With DD-PBE0 on HSE06 geometries, we obtain for Zn on Ti's site in tetragonal SrTiO3 [I4/mcm] (charge -1, spin 1/2, about C1 symmetry, nucleus: Zn with 6 O at 2.04 to 2.15 Å, part of the defect, 2.15 Å from the atom with the most spin) (remark: this charge is never the stable one; some of the distortion may be the host's own) a zinc-67 nuclear quadrupole coupling constant (NQCC) of 13.2 MHz and an integrated spin magnetization in the atom's Voronoi volume of 0.021 electrons.
Calculations on the band of the bend of GeH bonded to Ge and two Si (2 modes per cell) at the reacting site after the step GeH4(g) → GeH3* + H* (at two bonded surface atoms (bare Ge and bare Ge)) on otherwise H-covered Si(110) (1.3 nm² cell) with rev-vdW-DF2 (remark: the product may have lower forms) yield an intensity-weighted band center in the harmonic approximation of 556 1/cm.
Calculations on Ru(acac)3 adsorbed on Al-terminated RuAl(100) precovered with 14.9 Al per nm² (1.61 nm² cell, acac: acetylacetonate) with rev-vdW-DF2 (remark: this method missed its lab check on clean surfaces; the layer is metastable) yield an adsorbate binding energy (negative = attractive) of -3.90 eV.
With HSE06-D3(BJ)//r2SCAN+rVV10 with a ωB97M-V cluster correction, we obtain for the etch step (*O)3Si(NH2) + HF(g) + H2O(g) → (*O)3SiF + H2O(g) + NH3(g) (HF replacing NH2, with H2O as the proton's relay) on α-cristobalite SiO2(101) with 4.9 NH2 per nm² (1.63 nm² cell) (remark: not checked against measurements; the surface is metastable, as it has a lower form) a co-adsorption energy of the two reactant molecules (negative if bound) of -1.21 eV, an overall reaction energy (isolated reactants to isolated products) of -0.66 eV, a relative energy of the adsorbed product state (separated reactants = 0) of -1.48 eV and an energy to remove the two co-adsorbed product molecules to the gas phase of 0.82 eV.
Calculations on the gas-phase ligand exchange Mo(CH2CHCH2)Cp(CO)2 + SiH(CH3)3 → MoHCp(CO)2 + Si(CH2CHCH2)(CH3)3 with ωB97M-V//ωB97X-D3(BJ) (remark: not checked against measurements) yield a H(TS) − H(separated reactants) at 298 K on the singlet (S = 0) surface of 166.0 kJ/mol.
With transition-state theory on RPBE with r2SCAN+rVV10's prefactor, we obtain for a single Ge atom adsorbed on TiN(111) with a complete O overlayer at the bulk-continuation N sites (remark: the same calculation in r2SCAN+rVV10 missed its lab check on barriers; an idealized termination) a hop frequency per pathway in the easiest direction at 25 °C of 3.2e+08 s⁻¹, a hop frequency per pathway in the easiest direction at 100 °C of 2.1e+09 s⁻¹, a hop frequency per pathway in the easiest direction at 250 °C of 1.7e+10 s⁻¹ and a hop frequency per pathway in the easiest direction at 400 °C of 5.5e+10 s⁻¹.
Calculations on the reactant complex of the gas-phase reaction Ru(acac)2(CO) + C6H5OH → RuH(OC6H5)(acac)2(CO) (singlet; second reactant: a molecular model of a phenolic hydroxyl; surface modeled: an oxidised carbon mask, or a resist; acac: acetylacetonate) with PBE0-D3(BJ)//ωB97X-D3(BJ) (remark: not checked against measurements) yield an enthalpy change from the free reactants at 298 K of -67.5 kJ/mol.
With harmonic transition-state theory on r2SCAN+rVV10//rev-vdW-DF2, we obtain for the reaction Si2Cl6* → 2 SiCl3* on Ni-terminated δ-Ni2Si(100) (axes b < a < c) precovered with 13.4 Si per nm² (1.05 nm² cell) (remark: the same calculation in rev-vdW-DF2 missed its lab check on clean surfaces' barriers; the surface itself rearranges; a lower path, on which other bonds change too, may exist; only an estimate, as no saddle converged) a log₁₀(k_−1/s⁻¹), reverse step, per site with θ = 1 for each reacting adsorbate, T = 300 °C of -14.4.
With HSE06 ΔSCF on r2SCAN+rVV10 geometries, we obtain for a Sb atom (in C4H12N2Sb; bonded to 2 N, and to O of the surface) of the adsorbed product of the step O-H* + Sb(NMe2)3 → O-Sb(NMe2)2* + HNMe2 on hydroxylated m-HfO2(-111) with terminal and bridging OH coverages of 2.3 and 2.3 nm⁻² (coverage 0.76 per nm²) (remark: not checked against measurements; the product may have lower forms; less sure, as electrons probably drifted into a level that the hole pulls down) a core-level Sb 3d5/2 binding-energy shift (relative to Sb bonded to 3 N in gaseous Sb(NMe2)3) of 0.60 eV.
With rev-vdW-DF2, we obtain for a bilayer of GaSe-type GaInS2 (S-Ga-In-S from the bottom) on GaSe-type GaInS2 (S-In-Ga-S from the bottom) sliding from AbbA BaaB to AbbA CbbC stacking (sites lettered from the bottom, anions in capitals) (remark: not checked against measurements) a lattice constant a (taken from the isolated layer and kept fixed) of 3.734 Å and a peak interlayer shear stress (out of AbbA CbbC stacking) of 370 MPa.
Calculations on an O atom (neighbours Ga at 1.91 Å (which has 4 O), Ga at 1.92 Å (4 O), Ga at 1.98 Å (4 O); 2.19 Å from the defect) at an O vacancy (charge +2; the missing O was bonded to 3 Ga; nearest metals Ga at 1.8 Å, Ga at 1.8 Å, Ga at 2.3 Å, Zn at 3.3 Å and Zn at 3.4 Å) in amorphous Ga-Zn-O with Ga:Zn = 1:1 (1 eV broadening, energy scale calibrated to ZnO's measured peak) with r2SCAN with half a core hole (remark: not checked against measurements; a learned potential made the glass; includes a lasting rearrangement of the glass) yield a cross section at the 1st of 2 maxima in the O K-edge NEXAFS spectrum of 1.06 Mb and a σ_peak (O K-edge, 2nd of 2 peaks) of 1.31 Mb.
With DFT (r2SCAN), we obtain for a complex of a substitutional F impurity at the O site and a substitutional Ge impurity at the Y site (FO–GeY) in bixbyite Y2O3 (charge -2, on the Y site with 6 O at 2.25 to 2.33 Å, atom: F with 3 Y at 2.20 to 2.38 Å and 4 O at 2.75 to 2.82 Å, part of the defect) a ground-state Bader charge of F of -0.85 e.
Calculations on the pre-abstraction complex for WCl5 + GeH3 → WCl4 + GeH3Cl (gas phase) (triplet) with ωB97X-D3(BJ) yield a W–Cl distance (bond broken in the reaction) of 2.33 Å, a tungsten-chlorine bond order from Mayer analysis for the bond that the reaction breaks of 1.02, a Ge–Cl distance (bond formed in the reaction) of 3.28 Å and a Mayer bond order of the Ge–Cl bond formed in the reaction of 0.06.
With a collision-limit estimate on r2SCAN-D4//PBE0-D3(BJ), we obtain for the gas-phase reaction W(CO)5(PF3) → W(CO)4(PF3) + CO (remark: not checked against measurements) a log10 of an upper bound on the high-pressure rate constant in s⁻¹ at 200 °C of -4.2, a log10 of an upper bound on the high-pressure rate constant in s⁻¹ at 300 °C of -0.2 and a log10 of an upper bound on the high-pressure rate constant in s⁻¹ at 400 °C of 2.5.
With r2SCAN-D4//ωB97X-D3(BJ), we obtain for the bimolecular oxidative-addition reaction between Ir(CH2CHCH2)(CO)3(g) and CH4(g) producing IrH(CH2CHCH2)(CH3)(CO)3(g) (remark: the same calculation in ωB97M-V missed its lab check on transition metals' reaction enthalpies) a 298 K reaction enthalpy of 72.7 kJ/mol.
Calculations on Ni(cyclo[CCHCHCHCH]) adsorbed on Si-terminated NiSi2(111) precovered with 15.6 Ni per nm² (1.15 nm² cell) with RPBE//rev-vdW-DF2 (remark: the same calculation in rev-vdW-DF2 missed its lab check on clean surfaces; an adsorbed state may be short-lived; it binds differently on the clean surface) yield a weakening of adsorption relative to the clean surface (positive if weaker) of 0.76 eV.